DFT results

r2SCAN predicts that LiRbK2OI2 (I4mm, no. 107) has a ΔEf of -1.6 eV per atom.